Calculated properties

HfO2:La (Pca2₁, 6.25% cation-site substitution, 1.56% of O sites vacant for charge balance), (111) film with ε_xx = ε_yy = 0% in the film plane, one quasirandom Hf30La2O63 supercell, monodomain, index 1 for the long axis, index 3 for the polarization direction relative to fluorite
functional: r2SCAN
remark: not checked against measurements
d33,f (clamped film, out-of-plane): -3.51 pm/V

the gas-phase reaction [In(SiH3)3]2 → 2 In(SiH3)3
functional: a collision-limit estimate on PBE0-D3(BJ)
remark: not checked against measurements
upper bound on log10(k∞/s⁻¹) at 200 °C: 10.0
upper bound on log10(k∞/s⁻¹) at 300 °C: 11.5
upper bound on log10(k∞/s⁻¹) at 400 °C: 12.6

HfCl(OH)3 → Hf(OH)3 + Cl (gas phase)
functional: B2GP-PLYP-D3(BJ)//ωB97X-D3(BJ)
remark: not checked against measurements
BDE at 0 K: 5.38 eV

B at the bcc-Mo Σ17 (530)[001] symmetric tilt grain boundary, one segregated atom for every 0.87 nm² of boundary
functional: RPBE
remark: only its sign in r2SCAN was checked against measurements
Rice-Wang change in work of separation per solute atom, solute at its most stable site on either fracture surface (negative if embrittling): 0.21 eV

non-crystalline In–Ga–Zn oxide with [In]:[Ga]:[Zn] = 10:1:1, In atom (neighbours O at 2.08, 2.09, 2.14, 2.26 and 2.28 Å; nearest metal In at 3.20 Å; 2.19 Å from the defect) at an O vacancy (charge +1; the missing O was bonded to 4 In; nearest metals In at 2.2 Å, In at 2.2 Å, In at 2.3 Å, In at 2.3 Å and In at 3.4 Å)
functional: HSE06 on r²SCAN geometries
remark: not checked against measurements; a learned potential made the glass; it may ionize in a larger cell; this method's Ga and In couplings were 30 to 70% too small in two measured radicals; the isotropic part lacks core polarization; this form is never the stable one in HSE06
¹¹⁵In Fermi contact hyperfine coupling: 449 MHz
principal hyperfine parameter A_ii of ¹¹⁵In (smallest in magnitude): 429 MHz
¹¹⁵In HFCC (intermediate-magnitude principal component): 430 MHz
largest-magnitude principal value of the ¹¹⁵In hyperfine tensor: 488 MHz

initially bare (10-10) surface of AlN after replacing 3.2 N per nm² with 3 F each, 0.93 nm² surface cell
functional: r²SCAN+rVV10
highest occupied energy level in the top half of the slab with respect to vacuum: -9.84 eV
conduction band edge of the slab's upper half on the absolute (vacuum) scale: -4.46 eV

amorphous In2O3, O atom (bonded to 4 In at 2.14 to 2.33 Å), defect-free, quenched sample 4
functional: HSE06 on r²SCAN geometries
remark: such values missed their lab check; a learned potential made the glass
¹⁷O C_Q: 2.76 MHz

F on O's site in amorphous In-Ga-Zn oxide (In:Ga:Zn = 1:1:2), at an O site originally bonded to In at 2.04 Å, Zn at 2.07 Å, Zn at 2.10 Å, In at 2.17 Å
functional: HSE06
remark: a learned potential made the glass; not checked against measurements; one site in one model
(-/+) thermodynamic transition level below the conduction band edge: -0.14 eV

α-quartz SiO2 (space group P3221), C on O's site next to Ga on Si's site, charge -1, spin 1, about C1 symmetry, nucleus: Si with 3 O at 1.62 to 1.63 Å and 1 C at 1.77 Å, 1.77 Å from the atom with the most spin
functional: PBEsol on HSE06 geometries
remark: the isotropic part lacks core polarization
²⁹Si Fermi contact term: 16.6 MHz
axial spin-dipolar term b of the ²⁹Si A-tensor (A∥ = a_iso + 2b): 1.92 MHz

a bilayer of α-In2Se3-type In2S3 (fourfold side down) on α-In2Se3-type In2S3 (fourfold side up) with its upper layer shifted 5/12 of the cell's long diagonal from AcBbA AcCbA stacking, sites lettered from the bottom, anions in capitals, AcBbA BaAcB is at 1/3
functional: r²SCAN+rVV10
remark: not checked against measurements; a layer's own planes slip at some shifts, so it may keep its form only by symmetry
energy relative to AcBbA BaAcB stacking: 10.00 meV per unit cell
distance from the top atomic plane of the lower layer to the bottom atomic plane of the upper layer: 3.101 Å

RhAl(110) slab, Al/Rh-terminated, with adsorbed atomic H
functional: optB88-vdW//rev-vdW-DF2
remark: the same calculation in rev-vdW-DF2 missed its lab check
formation energy E_f with respect to gaseous H2: -0.43 eV

gaseous difluorocarbene (CF2), F atom (bonded to C; one of 2 alike), free molecule
functional: PBEsol ΔSCF on r²SCAN+rVV10 geometries
fluorine 1s ionisation energy referred to the vacuum level and calibrated against one measured line: 695.53 eV
F 1s XPS chemical shift referenced to the F atom bonded to H in the free HF molecule: 1.22 eV

β-Si3N4 (space group P63/m, No. 176), point defect C_Si, charge -1, spin 1/2, about C1 symmetry, nucleus: Si with 4 N at 1.72 to 1.77 Å, 3.0 Å from the atom with the most spin
functional: r²SCAN on HSE06 geometries
remark: this charge is never the stable one; the isotropic part lacks core polarization
²⁹Si Fermi contact term: -80.0 MHz
axial spin-dipolar term b of the ²⁹Si A-tensor (A∥ = a_iso + 2b): -4.16 MHz

c-[CCHCH2CHCHCHCH2CH]* + O* → c-[CCCH2CHCHCHCH2CH]* + OH* on Rh(111)
functional: r²SCAN+rVV10//rev-vdW-DF2
remark: not checked against measurements; the slab's lower magnetic state isn't used
reaction energy at infinite separation of the adsorbed species: 0.14 eV

glassy InGaZnO4, O atom (bonded to 2 Ga and 1 Zn; 3.91 Å from the defect) at an O vacancy (charge +2; the missing O was bonded to 1 Ga and 3 Zn; nearest metals Zn at 2.1 Å, Zn at 2.6 Å, Zn at 2.7 Å, Ga at 2.9 Å and In at 3.5 Å)
functional: r2SCAN
remark: not checked against measurements; a learned potential made the glass; without the cell's charged background, about 0.2 eV higher per unit of positive charge; with the core hole its sign may differ
initial-state O 1s core-level binding energy shift relative to the O average in the defect-free film: 0.28 eV
initial-state O 1s core-level shift (CLS) from the same atom's binding energy in the pristine structure: 0.17 eV

the gas-phase dissociative electron attachment e⁻ + ZnH(OMe) → ZnH + OCH3⁻
functional: ωB97M-V//ωB97X-D3(BJ)
remark: not checked against measurements
thermochemical onset at 0 K: 2.18 eV

amorphous In-Zn oxide (In:Zn = 1:1), In atom (bonded to 5 O; 2.09 Å from the defect) at an O vacancy (charge +2; the missing O was bonded to 2 In and 1 Zn; nearest metals In at 2.1 Å, Zn at 2.2 Å, In at 2.3 Å, Zn at 2.9 Å and In at 2.9 Å)
functional: LAK on r²SCAN geometries
remark: such values missed their lab check, which had only other elements; a learned potential made the glass; the sign means little, as η is near 1
¹¹⁵In quadrupole coupling C_Q (eQV_zz/h): 253 MHz

the gas-phase dissociative electron attachment e⁻ + Si(OH)2(OMe) → Si(OH)2 + OCH3⁻
functional: B2GP-PLYP-D3(BJ)//ωB97X-D3(BJ)
remark: not checked against measurements
thermochemical onset at 0 K: 1.39 eV

gaseous HfF2⁻, doublet, anion of: hafnium difluoride
functional: ωB97X-D3(BJ)
Hirshfeld charge on Hf: -0.25 e
Hirshfeld charge on each F atom: -0.38 e
Hirshfeld spin population on the Hf atom: 0.99
Hirshfeld spin on each F: 0.00

unsupported 6-cation-layer HfO2 (001) slab cleaved from the centrosymmetric orthorhombic Pbcn phase, hkl in the 4.9 × 5.7 × 5.2 Å cell setting, 2 H2O/28 Å² adsorbed on each face
functional: HSE06 on r²SCAN+rVV10 geometries
remark: not checked against measurements; sensitive to the arrangement of H; the k-mesh can miss a band edge
ionization energy averaged over both surfaces: 7.87 eV
χ (mean of both faces): 1.44 eV
calculated band gap (counting any surface states): 6.4 eV

clean Cu(111), ordered monolayer of the thiol C12H26S (R-SH → RS* + ½ H2, R = dodecyl), packing density 4.55 molecules/nm², 1 per supercell
functional: rev-vdW-DF2
remark: this kind of calculation missed its lab check; without the metal adatoms that real thiolates bind; such changes were mostly too negative
Φ_coated − Φ_uncoated: -1.10 eV

SiHI3* → SiHI2* + I* on the Si-terminated NbSi2(10-12) surface
functional: rev-vdW-DF2
remark: this method missed its lab check; an adsorbate has partly split; the barrier may be too low, as DFT didn't follow the whole path
intrinsic activation energy of the surface step, from the adsorbed reactant: 0.06 eV

yttrium-doped wurtzite GaN (16.7% of cation sites), ε = +3% (biaxial), (0001) film, Ga40Y8N48 SQS supercell, collective wurtzite-to-wurtzite inversion via the layered-hexagonal geometry
functional: LDA
remark: not checked against measurements
ferroelectric switching barrier: 310.3 meV per formula unit
relative energy of the reversed state (initial state = 0, dopants not redistributed): 0.3 meV per formula unit

MgF2 in its bulk form (space group P42/mnm), etch reaction MgF2(s) + 2 Hacac(g) → Mg(acac)2(g) + 2 HF(g)
functional: rev-vdW-DF2//r²SCAN+rVV10
remark: only r2SCAN+rVV10 has a lab check's verdict
overall reaction energy per atom removed: 2.48 eV

amorphous In-Ga oxide (In:Ga = 1:5), O atom (bonded to 3 Ga; 2.98 Å from the defect) at an O vacancy (charge +2; the missing O was bonded to 3 Ga; nearest metals Ga at 1.7 Å, Ga at 2.1 Å, Ga at 2.2 Å, Ga at 2.4 Å and Ga at 3.2 Å)
functional: r2SCAN
remark: such values missed their lab check; a learned potential made the glass
¹⁷O C_Q: 6.03 MHz
EFG asymmetry parameter η: 0.04

hexagonal La2O3 (space group P-3m1), Sb on La's site, in its lowest form at each charge
functional: r2SCAN
remark: not checked against measurements
relaxation volume of the defect with charge 0: -1.1 Å3
strain derivative of the formation energy in charge state 0 under tensile biaxial strain in the (001) plane: 40 meV/%
slope of defect formation energy vs. axial tensile strain, uniaxial stress in the [100] direction, q = 0: 8 meV/%

hydrolytic Si–O bond scission of Si(OH)F2-OH by H3O⁺ in aqueous acid, extra explicit waters: 3, etchant: 1 M, mechanism: associative
functional: LC-ωPBE-D3(BJ)/SMD//B3LYP-D4
remark: this method missed its lab check; probably too high, as the hydronium must stay beside the bond
Gibbs free energy of association of the separated reactants into the reactant complex at 25 °C: 30.1 kJ/mol
Gibbs free energy of the first transition state (Si-O bond formation) relative to the separated reactants at 25 °C: 64.6 kJ/mol
ΔG(INT1, adduct) at 25 °C relative to separated reactants: 51.1 kJ/mol
relative Gibbs energy of the adduct INT2 (25 °C, separated reactants as zero): 54.8 kJ/mol
free energy of adduct intermediate IM3 with respect to the isolated reactants at 25 °C: 52.2 kJ/mol
ΔG_TS4 relative to the sum of the isolated reactants (Si-O scission, T = 25 °C): 65.2 kJ/mol

cleavage of the Ga–O bond by HF in water for the GaF2(H2O)-OGa(OH)2(H2O) cluster model of Ga2O3, 3 additional explicit water molecules, 1 M etchant, pathway in which the metal first binds the incoming group
functional: PBE0-D3(BJ)/SMD//B3LYP-D4
remark: this method missed its lab check; the metal has fewer neighbors than in many solids, so may react far more easily than its film; the metal may hold too few waters; ωB97M-V's barriers on metals are below measured ones; forms with a further bridge, which can be much lower, were left out
effective activation Gibbs energy at 25 °C (maximum rise above the lowest preceding minimum, reactants included): 23.4 kJ/mol
log10 of the Eyring rate constant per bond (s⁻¹) at 25 °C and 1 M etchant: 8.7

InN (space group P63mc), I2 stacking fault on (0001), with 10×10²⁰ free electrons per cm³
functional: r2SCAN
remark: not checked against measurements
fault energy per unit area: 71.6 mJ/m²

polar Pca2₁ ZrO2 with cation-site fractions of 6.25% Y and 6.25% Nb, film orientation (001), biaxial strain 0%, one Zr28Y2Nb2O64 SQS, switching path: uniform, via Pbcm, oxygen through the cation planes
functional: r²SCAN+rVV10
average anion displacement during polarization switching, measured against the cations: 0.704 Å
mean effective charge of an anion over its switching displacement: -2.02 e

amorphous Al2O3, reaction Al-O + NH3 → Al-NH2 + H-O of one molecule with one Al-O bond, at one 1.91 Å bond picked as typical, with the attacked Al bonded to 5 O, and the leaving O to 4 Al at angles of 91°, 92° and 156° to the bond
functional: PBE0-D3(BJ) on r²SCAN+rVV10 geometries
remark: barely checked against measurements; a learned potential made the glass; other bonds change too; probably about 0.2 eV too low, to judge by coupled cluster on molecules; the search is unsure in glasses with a metal; the attacked bond doesn't fully break
barrier height ΔE‡ relative to the infinitely separated molecule and glass: 2.21 eV

gas-phase ion-pair formation e⁻ + GaMe2(OiPr) → GaMe(OiPr)⁺ + CH3⁻ + e⁻
functional: PBE0-D3(BJ)//ωB97X-D3(BJ)
remark: not checked against measurements
thermochemical onset at 0 K: 9.49 eV